Simulation summary

Q: What does r²SCAN give for WMo2Ni (R-3m, #166) (keeping the NbMo2Ni lattice)?
A: The D(E) averaged from about 0.2 eV below to about 0.2 eV above E_F is 0.915 states/eV per atom and the mean Fermi velocity ⟨v_F⟩ is 4.258 10⁵ m/s.

Q: What does WC give for ordered KRu2As1.5P0.5 (Amm2, #38)?
A: The D(E) averaged from about 0.2 eV below to about 0.2 eV above E_F is 0.534 states/eV per atom.

Q: What does mBEEF give for Zr4FeNi (I422, #97)?
A: The D(E) averaged from about 0.2 eV below to about 0.2 eV above E_F is 1.057 states/eV per atom.

Q: What does OFR2 give for α-Sr2VO4 (I4/mmm) (-1.5% biaxial strain in the (100) plane, other dimensions held)?
A: The D(E) averaged from about 0.2 eV below to about 0.2 eV above E_F is 0.305 states/eV per atom, the degree of spin polarisation around E_F is 84.25 % and the largest atomic spin magnetic moment is 0.820 μB.

Q: What does GGA-PBEsol give for TiNb2In (P4_2/mmc, #131)?
A: The D(E) averaged from about 0.2 eV below to about 0.2 eV above E_F is 1.410 states/eV per atom.

Task: estimate the MVS result for In2GeO (I-42d, #122) (remark: doubtful: the average over energy may be far from the value at the Fermi level itself, and can even change the other way).
Answer: D(E) averaged from about 0.2 eV below to about 0.2 eV above E_F 0.075 states/eV per atom

Task: estimate the HSE result for TaZn7 (Fm-3m, #225) (uniaxial strain ε = +1.5% along [111]).
Answer: D(E) averaged from about 0.2 eV below to about 0.2 eV above E_F 0.177 states/eV per atom

Q: What does DFT-LDA give for TiPd2CoSi4 (Pm, #6)?
A: The D(E) averaged from about 0.2 eV below to about 0.2 eV above E_F is 0.445 states/eV per atom.

Q: What does HSE give for ordered YTe0.5S0.5 (R-3m, #166)?
A: The D(E) averaged from about 0.2 eV below to about 0.2 eV above E_F is 0.241 states/eV per atom and the mean Fermi velocity ⟨v_F⟩ is 3.996 10⁵ m/s.

Q: What does r²SCAN give for LuN2 (Fm-3m, #225) (keeping the NpN2 lattice)?
A: The D(E) averaged from about 0.2 eV below to about 0.2 eV above E_F is 1.194 states/eV per atom, the mean Fermi velocity ⟨v_F⟩ is 3.677 10⁵ m/s, the elastic constant C12 is 316.3 GPa and the elastic constant C44 is 55.61 GPa.

Q: What does r²SCAN+D3(BJ) give for 6R-TaS2 (R3m) (-2.4% uniaxial strain along [1-100])?
A: The D(E) averaged from about 0.2 eV below to about 0.2 eV above E_F is 0.542 states/eV per atom, the ΔE vs. the undeformed cell is 6.761 meV/atom and the stress along the uniaxial loading direction (positive for tension) is -4.661 GPa.

Task: estimate the r²SCAN result for ZrRh2Cu (I4/mmm, #139).
Answer: D(E) averaged from about 0.2 eV below to about 0.2 eV above E_F 0.817 states/eV per atom and mean Fermi velocity ⟨v_F⟩ 3.060 10⁵ m/s

Q: What does vdW-DF-cx give for LaRu2Zn2C (P4/mmm, #123)?
A: The D(E) averaged from about 0.2 eV below to about 0.2 eV above E_F is 0.484 states/eV per atom, the G_Hill is 94.25 GPa, the VRH Young's modulus is 237.7 GPa, the elastic constant C11 is 365.0 GPa, the elastic constant C12 is 98.96 GPa and the elastic constant C13 is 84.38 GPa.

Task: estimate the r²SCAN result for RhPt2Cu4Ni (I4/mmm, #139).
Answer: D(E) averaged from about 0.2 eV below to about 0.2 eV above E_F 1.298 states/eV per atom

Q: What does MS-B86bl give for Co2Pt2NiAl (C2/m, #12) (uniaxial strain ε = +3% along [001]) (remark: doubtful: the cells may be in different spin or electronic states, so their differences needn't come from the stated change)?
A: The D(E) averaged from about 0.2 eV below to about 0.2 eV above E_F is 0.869 states/eV per atom, the degree of spin polarisation around E_F is -54.25 % and the largest atomic spin magnetic moment is 1.800 μB.

Task: estimate the MVS result for HfNiGa (P-62m, #189) (+3% isotropic strain within the (0001) plane).
Answer: D(E) averaged from about 0.2 eV below to about 0.2 eV above E_F 0.394 states/eV per atom